Simulation summary

We ran PET-OMat-S+D3(BJ) (machine-learned potential) on PbSnCl$_{6}$ [R3] and found that its V/N is 29 Å3/atom. We ran GGA-PBEsol on Pb3Ti2SnO9 [P4mm] (-0.75% biaxial strain in the (001) plane) and found that its V/N is 13 Å3/atom. We ran HSE on Ca$_{2}$TiSnO$_{6}$ [Pmm2] and found that its calculated bandgap is 4.2 eV. We ran GGA-PBEsol on Ba$_{2}$BiTaO$_{6}$ [Amm2] (starting from the monoclinic Cm structure) and found that its ρ$_{calc}$ is 7.571 g/cm3, its average distance from each atom to its closest neighbor is 2.149 angstrom, its lattice constant a is 8.309 angstrom, its b is 6.278 angstrom, its c lattice constant is 6.395 angstrom and its minimum Bi–neighbor distance d$_{min}$ is 2.236 angstrom. We ran LDA on Nb$_{4}$RuAlC$_{2}$ [P$\bar{3}$m1] (shear strain of +6.75% between the [0001] and [11$\bar{2}$0] directions) and found that its DOS within ~0.4 eV of E$_{F}$ is 0.458 states/eV per atom, its strain energy is 16.78 meV atom⁻¹ and its shearing stress is 4.945 GPa. When TiAl [P-6m2] is calculated with MEAM (force field), the lowest zone-center optical phonon frequency (negative if imaginary) is 232.1 1/cm. We ran LDA on Ca$_{2}$TiRuO$_{6}$ [P4/mmm] and found that its ρ$_{calc}$ is 4.898 g/cm3, its average distance from each atom to its closest neighbor is 2.048 angstrom, its lattice constant a is 5.415 angstrom, its c lattice constant is 3.758 angstrom and its average nearest-neighbor distance at the 12-coordinate Ca site is 2.691 angstrom. We ran Stillinger-Weber (force field) on Cd5ZnSSe5 [Pm] (+3.6% uniaxial strain along [010]) and found that its V/N is 27 Å3/atom. When Cd$_{3}$Al [I4/mmm] (at a pressure of 8 GPa) is calculated with GGA-PBE, the DOS within ~0.2 eV of E$_{F}$ is 0.324 states/eV per atom and the ⟨v$_{F}$⟩ is 14.09 10⁵ m/s. When ZrI$_{4}$ [P2/c] is calculated with SevenNet-0+D3(BJ) (machine-learned potential), the V/N is 38 Å3/atom. When WMo$_{3}$Te$_{8}$ [Pmm2] (+1% (010) biaxial strain) is calculated with rVV10, the distance from Mo to its farthest first-shell neighbor is 2.776 angstrom and the lattice strain perpendicular to the (010) planes is -0.554 %. We ran GGA-PBEsol on TiCo$_{2}$Al$_{2}$ [I4mm] (uniaxial [100] strain of +2%, laterally clamped) and found that its calculated bandgap is 0.0 eV.